Computed values

Q: What does r²SCAN+rVV10 give for KAg2BS3 (C2/c)?
A: The formation energy from the elements is -0.56 eV/atom.